DFT results

At the PBEsol level, a (0 1 0) slab of Zr$_2$NbCN$_2$ (Imm2, orthorhombic) (4.5-Å-thick slab) (remark: doubtful) shows a near-Fermi-level density of states (DOS, window half-width ≈ 0.2 eV) of 0.449 states/eV per atom.
At the LDA level, a substitutional Cl impurity at the O site (Cl$_\text{O}$) (site 2 of 6) in CuZnO$_2$ (P3m1, trigonal) (1 in every 18 substituted) shows a near-Fermi-level density of states (DOS, window half-width ≈ 0.4 eV) of 0.631 states/eV per atom.
According to HSE06, a substitutional C impurity at the N site (C$_\text{N}$) (site 5 of 8) in In$_3$Ga$_2$Al$_3$N$_8$ (Pm, monoclinic) (C doping level: 6.25%) has a calculated HOMO-LUMO gap of 1.039 eV, a total spin moment m$_s$ of the cell of 1 μ_B and a largest single-site spin moment (m$_{max}$) of 0.334 μ_B.
According to PBEsol, AgCuAl$_2$ (R3m, rhombohedral) has a near-Fermi-level density of states (DOS, window half-width ≈ 0.2 eV) of 0.295 states/eV per atom and a mean Fermi velocity ⟨v$_F$⟩ of 8.143 10⁵ m/s.